{"formula": "Rb₃CrF₆", "sg": "Fm3̄m", "xc": "r²SCAN+U", "net spin moment [μB per atom]": 0.3}
{"formula": "TaVMoOs", "sg": "F-43m", "xc": "r2SCAN", "net spin moment [μB per atom]": 0.0}
{"formula": "Sr₃SnSe₄", "sg": "R3m", "xc": "r²SCAN+rVV10", "net spin moment [μB per atom]": 0.0}
{"formula": "PrIrCuGe₂", "sg": "P4/nmm", "xc": "PBE", "remark": "4f moments left out", "net spin moment [μB per atom]": 0.0}